Computed values

Compound; System; Theory; Remark; Core-level Al 2p3/2 binding-energy shift (relative to the substrate's own line) [eV]
clean AlN(10-10) slab; "surface Al atom (bonded to H and 3 N; 0.1 Å below the adsorbate-free surface's top heavy atom) beside intact adsorbed SiH3(NMe2), adsorption density 1.08 nm⁻²"; HSE06 ΔSCF on r2SCAN+rVV10 geometries; "its lab check passed, but had no case like this; at best metastable, as a reacted form is lower"; -0.11
hydroxyl-covered α-Al2O3(1-102) bearing 4.1 bridging and 4.1 terminal OH per nm²; "surface Al atom (bonded to 5 O, and to S of the adsorbate; 1.6 Å below the adsorbate-free surface's top heavy atom) beside intact adsorbed EtSH, adsorption density 0.82 nm⁻²"; PBEsol ΔSCF on r2SCAN+rVV10 geometries; "its lab check passed, but had no case like this; at best metastable, as a reacted form is lower"; 0.09